* Ti3AuN (space group #221): r²SCAN V/N 13.9 Å³ per atom